Computed values

Q: What does r2SCAN give for Rh migration by the vacancy mechanism in TiC (Fm-3m) (on C's site, paired with a vacancy of C)?
A: The rhodium Bader net charge in the minimum-energy state is -1.14 e, the magnetic moment of Rh in the lowest-energy state is 0 μ_B, the relaxation volume Ω_rel of the lowest-energy state is 15.8 Å³, the closest Rh-Ti contact in the lowest-energy structure is 2.19 angstrom and the closest Rh-C contact in the lowest-energy structure is 2.37 angstrom.

Q: What does r2SCAN give for Rh diffusion by exchange with a vacancy in Ti3SiC2 (P6_3/mmc) (on the Si sublattice, in a pair with one Si vacancy)?
A: The Bader charge on Rh at the saddle point is -1.41 e, the local magnetic moment on Rh in the transition state is 0 μ_B, the relaxation volume at the saddle point is 6.0 Å³, the nearest rhodium-silicon distance at the transition state is 2.40 angstrom and the nearest rhodium-titanium distance at the transition state is 2.61 angstrom.

Task: estimate the r2SCAN result for Au-site Rh in AuAl2 (Fm-3m).
Answer: partial charge on rhodium from Bader analysis -4.42 e, atomic magnetic moment of rhodium 0 μ_B, V_rel -3.4 Å³ and shortest rhodium-aluminum distance 2.51 angstrom

Q: What does r2SCAN on r2SCAN+rVV10 geometries give for a surface Rh atom (bonded to 9 Rh, and to Br of the adsorbate; 0.1 Å above the adsorbate-free surface's top heavy atom; one of 3 alike) beside intact adsorbed SiBr4 on pristine rhodium (111) substrate (areal coverage of 1.01 per square nanometer) (remark: at best metastable, as a reacted form is lower)?
A: The Rh Bader charge (ground state) is -0.01 e and the Bader charge of Rh with the core hole (hole charge included) is -0.12 e.